{"formula": "MnCoPd2", "sg": "C2/m, monoclinic", "xc": "PBEsol", "⟨d_NN⟩ (Pd site, 12-fold coordination) [Å]": 2.672}
{"formula": "NbPd", "sg": "P2/m", "xc": "r²SCAN", "⟨d_NN⟩ (Pd site, 12-fold coordination) [Å]": 2.835}
{"formula": "PdAu5", "sg": "C2/m", "xc": "r²SCAN", "⟨d_NN⟩ (Pd site, 12-fold coordination) [Å]": 2.876}
{"formula": "MgRh6Pd", "sg": "C2/m", "xc": "PBEsol", "⟨d_NN⟩ (Pd site, 12-fold coordination) [Å]": 2.701}
{"formula": "Au4AgPd", "sg": "C2/m", "xc": "r²SCAN", "⟨d_NN⟩ (Pd site, 12-fold coordination) [Å]": 2.885}
{"formula": "Pd6Mn5Fe", "sg": "C2/m", "xc": "PBEsol", "remark": "not the ground state", "⟨d_NN⟩ (Pd site, 12-fold coordination) [Å]": 2.739}
{"formula": "PdFe8Pt3", "sg": "P2/m", "xc": "PBEsol", "⟨d_NN⟩ (Pd site, 12-fold coordination) [Å]": 2.635}
{"formula": "Pd5Ni4", "sg": "C2/m", "xc": "PBEsol", "⟨d_NN⟩ (Pd site, 12-fold coordination) [Å]": 2.633}
{"formula": "MnRh2Pd6", "sg": "C2/m", "xc": "PBEsol", "remark": "not the ground state", "⟨d_NN⟩ (Pd site, 12-fold coordination) [Å]": 2.723}
{"formula": "Pd6CuAu", "sg": "P2/m", "xc": "r²SCAN", "⟨d_NN⟩ (Pd site, 12-fold coordination) [Å]": 2.766}
{"formula": "Pd3Co4Ni", "sg": "Pm, monoclinic", "xc": "PBEsol", "⟨d_NN⟩ (Pd site, 12-fold coordination) [Å]": 2.625}
{"formula": "CoPd5", "sg": "C2/m, monoclinic", "xc": "PBEsol", "⟨d_NN⟩ (Pd site, 12-fold coordination) [Å]": 2.707}